First-principles data

Formula & Symmetry & Method & Magnetic moment [Bohr magnetons per atom] \\
\hline
MgB2C2 & Cmce & PBEsol & 0.00 \\